r2SCAN meta-GGA run on BaHgSe2 in Pnma, #62 finished: mass density = 6.40 g/cm^3, decomposition energy (negative if stable) = 30 meV atom⁻¹, cohesion energy = 3.22 eV per atom
r2SCAN meta-GGA run on thorium molybdate (ThMo2O8) in P4/nnc, #126 finished: magnetization M = 0.00 μ_B/atom
r2SCAN meta-GGA run on (11-26)-oriented Pt2Bi3 surface in R-3, #148 finished: surface energy γ = 0.61 J m-2
r2SCAN meta-GGA run on sulvanite-type Cu3TaS4 in P-43m, (110) surface finished: surface energy γ = 0.65 J m-2